Computed values

At the PBEsol on HSE06 geometries level, the (Li_Al + O_N) complex in AlN (charge +1, spin 1, about Cs symmetry, nucleus: Al with 4 N at 1.87 to 1.92 Å, 1.92 Å from the atom with the most spin, mean of 2 alike) shows a ²⁷Al C_Q of 5.03 MHz and a net unpaired spin inside the atomic Voronoi polyhedron of 0.004 electrons.
At the PBEsol on HSE06 geometries level, the (Ca_Al + Ge_Al) complex in α-Al2O3 [R-3c] (charge +2, spin 1, about C1 symmetry, nucleus: Al with 6 O at 1.80 to 2.15 Å, 5.86 Å from the atom with the most spin) shows a ²⁷Al C_Q of -7.12 MHz and a net unpaired spin inside the atomic Voronoi polyhedron of -0.002 electrons.